{"formula": "rutile TiO2 with 1 Ba for Ti and 2 F for O in 8 formula units", "case": "lowest arrangement found, stress-free, space group Imm2, the ideal rutile cell's axes a ≤ b, single domain at 0 K and fixed strain", "xc": "DFT-PBEsol", "remark": "the same calculation in r2SCAN+rVV10 missed its lab check; the rutile cell is partly reconstructed; undoped rutile TiO2 comes out much too soft", "lowest eigenvalue of ε(0)": 13.6, "middle principal value of the diagonalised static permittivity tensor": 31.0, "static dielectric constant ε_s (largest principal component)": 54.4}
{"formula": "gaseous Cu(OAc)2", "case": "name: bis(acetato)copper", "xc": "B2GP-PLYP-D3(BJ)//ωB97X-D3(BJ)", "remark": "not checked against measurements; the double hybrid and the other functionals disagree", "EA_ad (rearranged anion structure) [eV]": 3.15, "VDE (rearranged anion) [eV]": 4.67}
{"formula": "gas-phase dissociative ionization e⁻ + Zn(NHtBu) → Zn + NHtBu⁺ (rearranged) + 2 e⁻", "xc": "PBE0-D3(BJ)//ωB97X-D3(BJ)", "remark": "not checked against measurements", "thermodynamic threshold energy at 0 K [eV]": 5.71}
{"formula": "oxidation of the Si–Ge bond in the SiGe cluster model SiH2(OH)-Ge(SiH3)3 by H2O2 in aqueous solution", "case": "3 additional explicit water molecules, 1 M etchant, stepwise oxidation", "xc": "PBE0-D3(BJ)/SMD//B3LYP-D4", "remark": "this method missed its lab check; in ωB97M-V/SMD it lies below a neighboring minimum, so is no barrier from that side", "ΔG‡(TS1) vs. separated reactants (Si–O formation + H transfer, 25 °C) [kJ mol⁻¹]": 67.5, "ΔG(separated reactants → TS2) at 25 °C with 2 H transfers in TS2 [kJ mol⁻¹]": 64.2}
{"formula": "isolated neutral Ti–La atom pair", "case": "interaction energy as a fraction of the bare internuclear repulsion, lowest state identified", "xc": "scalar-relativistic r2SCAN", "remark": "not checked against measurements", "interatomic screening function at 0.7 Å separation": 0.0240, "interatomic screening function at 0.8 Å separation": 0.0172, "interatomic screening function at 0.9 Å separation": 0.0125}
{"formula": "gas-phase ion-pair formation e⁻ + Mg(NMe2)(OH) → Mg(OH)⁺ + NMe2⁻ + e⁻", "xc": "PBE0-D3(BJ)//ωB97X-D3(BJ)", "remark": "not checked against measurements", "thermodynamic threshold energy at 0 K [eV]": 9.78}
{"formula": "two H trapped at one O vacancy in amorphous In–Ga–Zn–O with an In:Ga:Zn cation ratio of 3:1:1", "case": "mean across sites", "xc": "HISS + transition-state theory with r2SCAN prefactors", "remark": "a learned potential made the glass; not checked against measurements", "log10 of the lowest-barrier hop rate per second, two H on metals → one H on metal + hydroxyl, charge 0, 100 °C": -6.8, "log10 of the lowest-barrier hop rate per second, two H on metals → one H on metal + hydroxyl, charge 0, 250 °C": -1.0, "log10 of the lowest-barrier hop rate per second, two H on metals → one H on metal + hydroxyl, charge 0, 400 °C": 2.2}
{"formula": "pristine tungsten (110) substrate", "case": "surface W atom (bonded to 10 W, and to 2 N of the adsorbate; level with the adsorbate-free surface's top heavy atom; one of 2 alike) beside reacted N2O (split into N2 (on W) and O (on W)), surface coverage 0.88 nm⁻²", "xc": "r2SCAN ΔSCF on r2SCAN+rVV10 geometries", "remark": "its lab check passed, but had no case like this; other products may be lower", "E_B(W 4f7/2) (E_F = 0, calibrated to one experimental line) [eV]": 31.46, "ΔE_B(W 4f7/2) relative to the substrate line [eV]": 0.07, "W 4f7/2 core-level shift excluding final-state screening, relative to the same line of the substrate [eV]": 0.26, "W 4f7/2 XPS shift due to final-state effects, measured from the substrate's own peak [eV]": -0.19}
{"formula": "(CH3)3CNH2 on Mo(110) with 3.6 preadsorbed PF3 per nm²", "case": "supercell area of 1.12 nm²", "xc": "rev-vdW-DF2", "nearest-neighbour N_ads–Mo_surf distance [Å]": 2.31, "r_max(C–C), adsorbate-internal bonds [Å]": 1.54, "r(C–N) within the adsorbate [Å]": 1.52}
{"formula": "P42/nmc-phase ZrO2 whose cation sites are 6.25% Ga and whose O sites are 1.56% vacant, the vacancies compensating the dopant", "case": "in-plane lattice fixed to the polar phase's (001) plane at -1% biaxial strain, most stable orientation of this phase, one Zr30Ga2O63 special quasirandom structure", "xc": "r2SCAN+rVV10", "effective coordination number of Ga": 4.0, "d_mean(Ga), bond length [Å]": 1.887, "effective coordination number of Zr": 6.5, "d_mean(Zr), bond length [Å]": 2.142, "effective coordination number of O": 3.2, "d_mean(O), bond length [Å]": 2.124}
{"formula": "amorphous Si4O5N2", "case": "reaction Si-N + H2O → Si-OH + H-N of one molecule with one Si-N bond, at one 1.84 Å bond picked for a low transition state and for a low product, with the attacked Si bonded to 3 O and 1 N, and the leaving N to 3 Si at angles of 110° and 142° to the bond, in the product", "xc": "r2SCAN+rVV10", "remark": "a learned potential made the glass", "Si–N distance for the scissile bond (attacked to departing atom) [Å]": 3.58, "separation between the Si under attack and the incoming molecule's O [Å]": 1.63, "interatomic distance between the reacting molecule's O and the migrating H [Å]": 1.63, "internuclear distance r from the migrating H to the leaving-group N [Å]": 1.03}
{"formula": "isolated neutral Se–Ag atom pair", "case": "lowest electronic state found, classical scattering, repulsive part of the potential, Se projectile on a stationary Ag target, lab-frame energy", "xc": "scalar-relativistic r2SCAN", "remark": "not checked against measurements", "−(1/N)(dE/dx)_n at E = 173 eV [eV Å²]": 380, "−(1/N)(dE/dx)_n at E = 520 eV [eV Å²]": 745, "−(1/N)(dE/dx)_n at E = 1732 eV [eV Å²]": 1390, "−(1/N)(dE/dx)_n at E = 5196 eV [eV Å²]": 2170}
{"formula": "amorphous SiO2 with 4.1 Si-CH3 per nm²", "case": "one impact of a neutral 25 eV Ar atom, incident along the normal, aimed at a point 0.1 Å from the highest Si atom, on a line that passes 1.28 Å from H 1.7 Å above the top and 1.40 Å from C 0.8 Å above the top, slab at 0 K, depths below the host's highest atom, negative above it", "xc": "r2SCAN molecular dynamics", "remark": "the total energy wasn't well conserved; one trajectory, not a mean; a learned potential made the glass", "instantaneous slab kinetic energy (t = 1.2 fs) [eV]": 0.00, "instantaneous slab kinetic energy (t = 7.1 fs) [eV]": 0.00, "instantaneous slab kinetic energy (t = 13 fs) [eV]": 0.04, "instantaneous slab kinetic energy (t = 19.1 fs) [eV]": 0.66, "instantaneous slab kinetic energy (t = 25.5 fs) [eV]": 2.49, "instantaneous slab kinetic energy (t = 34.3 fs) [eV]": 5.97}
{"formula": "gas-phase reaction SnH3(OiPr) → SnH2 + iPrOH", "xc": "r2SCAN-D4//PBE0-D3(BJ)", "remark": "not checked against measurements", "enthalpy of activation at 298 K (one step) [kJ mol⁻¹]": 172.8}
{"formula": "isolated neutral V–Hf atom pair", "case": "zero of energy at infinitely separated atoms, lowest electronic state obtained", "xc": "scalar-relativistic PBE0", "remark": "not checked against measurements", "interaction potential at an internuclear distance of 0.7 Å [eV]": 628.9, "interaction potential at an internuclear distance of 0.8 Å [eV]": 358.8, "interaction potential at an internuclear distance of 0.9 Å [eV]": 208.1}
{"formula": "gas-phase reaction Nb(OiPr)5 + H2O → Nb(OH)(OiPr)4 + iPrOH", "xc": "transition-state theory on ωB97M-V//PBE0-D3(BJ)", "remark": "not checked against measurements; the saddle lies below the separated products; the reactants first form a complex; the barrier from the reactants' complex may be much higher", "lg(k′/s⁻¹) at 200 °C and 100 Pa coreactant partial pressure, pseudo-first-order": 3.2, "lg(k′/s⁻¹) at 300 °C and 100 Pa coreactant partial pressure, pseudo-first-order": 2.9, "lg(k′/s⁻¹) at 400 °C and 100 Pa coreactant partial pressure, pseudo-first-order": 2.7}
{"formula": "product complex (PC) for the ligand exchange WO2Cl2(g) + AlI3(g) → WO2ClI(g) + AlClI2(g)", "case": "total electron spin 0", "xc": "ωB97M-V//ωB97X-D3(BJ)", "remark": "not checked against measurements", "relative enthalpy at 298 K (vs. separated reactants) [kJ mol⁻¹]": -113.8}
{"formula": "amorphous HfO2 surface with an OH density of 6.7 nm⁻²", "case": "reaction [C2H5O]* + HfCl4 → Cl* + [C2H5O]HfCl3 at a full inhibitor layer of ethanol (bound by EtOH + OH* → C2H5O* + H2O; 5.9 per nm²), 1.19 nm² supercell, gas pressure 10 Pa", "xc": "transition-state theory on ωB97M-V//r2SCAN+rVV10", "remark": "not checked against measurements; from a constrained structure, not a true saddle; in the adsorbed product the ligand only bridges to the surface; one patch of a glass that a learned potential made; the top may be a constrained point on the way into the layer; with estimated vibrations", "log₁₀ of the net reaction rate per surface site (s⁻¹) at 150 °C, side reactions ignored": 0.6, "log₁₀ of the net reaction rate per surface site (s⁻¹) at 250 °C, side reactions ignored": 0.3, "log₁₀ of the net reaction rate per surface site (s⁻¹) at 350 °C, side reactions ignored": 0.2}
{"formula": "an isolated pair of neutral Si and Ar atoms", "case": "lowest electronic state found, head-on collision, by centre-of-mass energy", "xc": "scalar-relativistic LDA", "remark": "not checked against measurements", "distance of closest approach r_0 at E = 1000 eV [Å]": 0.4261, "distance of closest approach r_0 at E = 3000 eV [Å]": 0.2615}
{"formula": "Σ89 (850)[001] symmetric tilt grain boundary in fcc Ir", "xc": "RPBE", "remark": "the same calculation in r2SCAN missed its lab check", "GBE (grain boundary energy) [J/m²]": 1.829}
{"formula": "the reaction CH2NCH* → CHNCH* + H* on Al/Ir-terminated IrAl(110)", "xc": "rev-vdW-DF2", "carbon-hydrogen distance in the activated complex (bond being broken) [Å]": 1.48, "ν_imag of the transition state (magnitude, slab frozen) [cm⁻¹]": 699, "net atomic Bader charges summed over the adsorbate in the transition state [e]": -0.37, "ZPE correction to E_a,fwd [eV]": -0.15}
{"formula": "pristine (0001) facet of Co", "case": "ordered monolayer of the alcohol C8H18O (R-OH → RO* + ½ H2, R = octyl), coverage 5.44 molecules nm⁻², 2 per surface cell", "xc": "r2SCAN+rVV10 on rev-vdW-DF2 geometries", "remark": "not checked against measurements; uncertain by about 0.2 μB", "adsorbate-induced shift in the spin moment of the FM slab [μB per molecule]": 0.3}
{"formula": "Al2 cluster adsorbed on monolayer WS2", "case": "most stable configuration found, no reaction with the surface", "xc": "rev-vdW-DF2", "remark": "the same calculation in r2SCAN+rVV10 missed its lab check", "average adatom–adatom binding energy per atom of the cluster, isolated-adatom reference (positive = attractive) [eV]": 0.26, "detachment energy of one atom to an isolated adatom [eV]": 0.52, "energy per atom relative to the bulk metal [eV]": 1.91, "E_b/n relative to isolated gas-phase atoms (positive = bound) [eV]": 1.44}
{"formula": "clean TiN(100)", "case": "reaction Mo(PhEt)2 → C16H19Mo* + H* (by C-H scission, on the surface's metal atoms; Mo(PhEt)2 = bis(ethylbenzene)molybdenum) at a full inhibitor layer of pyridine (bound by pyridine → C5H4N* + ½ H2; 4.5 per nm²), surface cell area 1.78 nm²", "xc": "r2SCAN+rVV10", "remark": "its electronic state is in doubt; other bonds change too; the inhibitors move aside, over an unknown barrier", "reacting C···H separation at the transition state [Å]": 1.80, "reacting H···Ti separation at the transition state [Å]": 2.64, "reacting C···Ti separation at the transition state [Å]": 2.68}